First-principles data

Pb3Mn3P2TeO14 (P321), Si substituting for P, 1 in 4
functional: HSE06 hybrid DFT
remark: not the ground state
cell length a: 8.579 angstrom
unit-cell parameter c: 5.292 angstrom
average nearest-neighbor distance at the 4-coordinate dopant site: 1.637 angstrom
ΔV/V (per-atom volumes): -1.282 %

monoclinic MgPb4S5 (C2/m)
functional: HSE06 hybrid DFT
theoretical largest energy gap near the Fermi level: 0.781 eV
theoretical electronic gap between occupied and empty levels: 0.781 eV